Calculated properties

Within MACE-MPA-0 (machine-learned potential), Ce1 Lu2 O6 Y1 [No. 155] is found to have a formation energy per atom of -3.60 eV/atom.
Within PBEsol, NbSiCSn [Pmm2] is found to have a formation energy per atom of 0.48 eV/atom.
Within r2SCAN, Hf1 O6 Sr2 Ti1 [No. 123] (remark: doubtful: it includes the strain energy of another functional's geometry) is found to have a formation energy per atom of -3.58 eV/atom.
Within MACE-MPA-0 (machine-learned potential), B3 Ga2 P5 [No. 44] is found to have a formation energy per atom of -0.19 eV/atom.
In3 Sn1 [No. 8] was studied in MACE-MPA-0 (machine-learned potential) (remark: doubtful: it relaxed to a cell whose proportions differ from the given one's by over 8%), where its formation energy per atom equals 0.07 eV/atom.
Within LDA, Hf3 N4 Zr1 [No. 15] (remark: doubtful: it includes the strain energy of another functional's geometry) is found to have a formation energy per atom of -2.20 eV/atom.
Within r2SCAN, PtCdSi [F-43m] is found to have a formation energy per atom of -0.20 eV/atom.
Within PBEsol, Al2 N1 P1 [No. 115] is found to have a formation energy per atom of -0.76 eV/atom.